- Cd4HgTeSe4 [Cm]: DFT (PBEsol) V/N 30 Å³/atom
- platinum (Pt): AM05 (remark: doubtful) density of states within about 0.4 eV of the Fermi energy 1.564 states/eV per atom
- AlGa2NP2 [P3m1, No. 156], (11-20) surface plane, 5.5 Å thick: PBE+D3(BJ) (remark: doubtful: it includes the strain energy of another functional's geometry) surface energy 1.0 J/m^2
- CsCl-type cobalt monosilicide [Pm-3m, No. 221], (110) surface plane, 7.8 Å thick: DFT (PBEsol) average distance from each atom to its closest neighbor 2.328 Å, vertical distance between the film's topmost and bottommost nuclei 6.032 Å, shortest interatomic distance d_min 2.273 Å
- L10 MnGa [P4/mmm], (110) surface, 9.6 Å film: r2SCAN meta-GGA (remark: doubtful: it includes the strain energy of another functional's geometry) surface energy 1.2 J/m^2
- SnSi2Ge3 [I-4m2, No. 119], (100) surface plane, d_slab = 6.1 Å, hydrogen termination: HSE06@PBE calculated energy band gap 1.7 eV
- B2 AlPt [Pm-3m]: MACE-MPA-0 (machine-learned potential) V/N 15 Å³/atom
- InAlGa2O6 [R3, No. 146], Zn-for-Ga substitution (Zn_Ga) (site 1 of 2), 1-in-8 replacement: DFT (PBE) largest single-site spin moment (m_max) 0.089 Bohr magnetons